First-principles data

With r²SCAN+rVV10, we obtain for Si at infinite dilution in BaAs₃ (space group C2/m, No. 12) (remark: it replaces As; with a chemical potential of -0.2 eV for the replaced atom) a heat of solution from its element of 0.12 eV.
With r²SCAN+rVV10 with HSE06 band edges, we obtain for Va_N in C₂₀H₁₀BF₂N₃S₄ (space group P1̄, No. 2) (2i site at (0.26, 0.86, 0.28), in equilibrium with the host's decomposition products) a formation energy with Fermi level in mid gap of 1.82 eV.